DFT results

crystal	symmetry	case	method	result
Sr12Al14O33	P1	-	HSE	computed energy band gap 4.03 eV
Hf₃SnO₈	No. 15	-	r²SCAN	ΔE_f -3.31 eV/atom
AlSb₃ (11-20) surface	No. 186	-	r2SCAN+rVV10	E_surf 0.24 J m⁻²
Ta₂O₅ (010) surface	No. 59	-	r²SCAN	E_surf 0.82 J m⁻²
Y₂Pd₆B	No. 225	-	r²SCAN	cell volume per atom 16.2 A^3/atom
RaHfN₂	No. 129	-	r2SCAN+rVV10	computed energy band gap 1.35 eV
ordered InAs₀.₂₅P₀.₇₅ (110) surface	No. 121	-	r2SCAN+rVV10	E_surf 0.81 J m⁻²
TiFeCoAl (110) surface	No. 216	spin-unpolarized	r²SCAN	E_surf 2.98 J m⁻²
Y8PdIn7O24	P-1	(11-1) surface	r²SCAN	E_surf 1.26 J m⁻²
Ac₂Pd₆Si (011) surface	No. 59	-	LDA	electron work function 4.17 eV
K₂PdSi₅S₁₂	No. 127	-	HSE	computed min. direct gap 3.15 eV
Sr₄Ni₃O₁₀	No. 64	-	HSE	computed min. direct gap 2.15 eV
ordered In₀.₅Al₀.₅Sb	No. 122	H in an interstitial position (Hᵢ)	the study of a defect (r2SCAN, against HSE06's band edges)	defect formation energy for a midgap Fermi level, minimized over the allowed atomic chemical potentials 1.90 eV
PtTlPb	F-43m	-	r²SCAN	modulus of elasticity in shear 22 GPa; Young modulus 60 GPa
palladseite (Pd₁₇Se₁₅)	-	-	LDA	ΔE_f -0.34 eV/atom
ordered RbKHg₀.₇₅Cd₀.₂₅Te	No. 99	-	r2SCAN+rVV10	magnetization M 0.00 μB per atom
Fe₂Pt₃Al	No. 12	-	r²SCAN	cell volume per atom 14.0 A^3/atom
Rb₃Sc₂AlF₁₂	No. 2	spin-unpolarized	r²SCAN	calculated density 3.51 g/cm³; E_coh 5.14 eV/atom
ordered Hg₀.₅Zn₀.₅Te₀.₂₅Se₀.₇₅	No. 5	neutral Hg vacancy (V_Hg), Hg-rich conditions	r2SCAN+rVV10	defect formation enthalpy ΔH_f 1.77 eV
Cs₂Cu₃Au₃S₄	No. 8	-	r2SCAN+rVV10	computed min. direct gap 0.67 eV
Cs₂K₂PdTe₂Cl₂ (010) surface	No. 55	-	r2SCAN+rVV10	E_surf 0.39 J m⁻²
SrGa2O4	P21	-	r²SCAN	electronic contribution to the dielectric constant from r2SCAN 3.14
Tl2CdSiS4	I-42m	-	r²SCAN	ΔE_f -0.70 eV/atom
NbVO₂(AsO₄)₂	No. 85	-	r2SCAN+D4	ΔE_f -2.01 eV/atom